DFT results

Sc₂RhCuIn₄ in Amm2 by r²SCAN -> states at the Fermi level per eV per atom of its element (Sc 3d) 0.79, states at the Fermi level per eV per atom of its element (Rh 4d) 0.29, states at the Fermi level per eV per atom of its element (Cu 3d) 0.066, states at the Fermi level per eV per atom of its element (In 5s) 0.026, states at the Fermi level per eV per atom of its element (In 5p) 0.25
Mn₂TiTe₄ in C2/m by r²SCAN -> states at the Fermi level per eV per atom of its element (Mn 3d) 0.093, states at the Fermi level per eV per atom of its element (Ti 3d) 0.94, states at the Fermi level per eV per atom of its element (Te 5s) 0.006, states at the Fermi level per eV per atom of its element (Te 5p) 0.29
Sc₄Ir₅In in P4/mmm by r²SCAN -> states at the Fermi level per eV per atom of its element (Sc 3d) 0.052, states at the Fermi level per eV per atom of its element (Ir 5d) 0.21, states at the Fermi level per eV per atom of its element (In 5s) 0.004, states at the Fermi level per eV per atom of its element (In 5p) 0.060
V₆InSi in Pm3̄ by r²SCAN -> states at the Fermi level per eV per atom of its element (V 3d) 1.55, states at the Fermi level per eV per atom of its element (In 5s) 0.024, states at the Fermi level per eV per atom of its element (In 5p) 0.35, states at the Fermi level per eV per atom of its element (Si 3p) 0.19
SrAg₆Al₆ in Immm by r²SCAN -> states at the Fermi level per eV per atom of its element (Sr 4d) 0.41, states at the Fermi level per eV per atom of its element (Ag 4d) 0.044, states at the Fermi level per eV per atom of its element (Al 3p) 0.24
PaUAs₄ in P4mm by r²SCAN -> states at the Fermi level per eV per atom of its element (Pa 6d) 0.22, states at the Fermi level per eV per atom of its element (Pa 5f) 0.95, states at the Fermi level per eV per atom of its element (U 6d) 0.085, states at the Fermi level per eV per atom of its element (U 5f) 0.85, states at the Fermi level per eV per atom of its element (As 4s) 0.011, states at the Fermi level per eV per atom of its element (As 4p) 0.15
Y2TiIr3Si4 in P-4m2 by r²SCAN -> states at the Fermi level per eV per atom of its element (Y 4d) 0.64, states at the Fermi level per eV per atom of its element (Ti 3d) 1.32, states at the Fermi level per eV per atom of its element (Ir 5d) 0.53, states at the Fermi level per eV per atom of its element (Si 3p) 0.36
Ag₃Au₃In₂ in Pmmm by r²SCAN -> states at the Fermi level per eV per atom of its element (Ag 4d) 0.048, states at the Fermi level per eV per atom of its element (Au 5d) 0.075, states at the Fermi level per eV per atom of its element (In 5s) 0.10, states at the Fermi level per eV per atom of its element (In 5p) 0.47
PrZn₃ in Pnma by r²SCAN -> states at the Fermi level per eV per atom of its element (Pr 5d) 1.30, states at the Fermi level per eV per atom of its element (Zn 3d) 0.011
V₃WAl in P1̄ by r²SCAN -> states at the Fermi level per eV per atom of its element (V 3d) 0.99, states at the Fermi level per eV per atom of its element (W 5d) 0.40, states at the Fermi level per eV per atom of its element (Al 3p) 0.24
Sr3Zn4Sn4 in Immm by r²SCAN -> states at the Fermi level per eV per atom of its element (Sr 4d) 0.40, states at the Fermi level per eV per atom of its element (Zn 3d) 0.006, states at the Fermi level per eV per atom of its element (Sn 5s) 0.008, states at the Fermi level per eV per atom of its element (Sn 5p) 0.24
Ca₂Pd₅Sn₃ in Cmc2₁ by r²SCAN -> states at the Fermi level per eV per atom of its element (Ca 3d) 0.25, states at the Fermi level per eV per atom of its element (Pd 4d) 0.21, states at the Fermi level per eV per atom of its element (Sn 5s) 0.055, states at the Fermi level per eV per atom of its element (Sn 5p) 0.51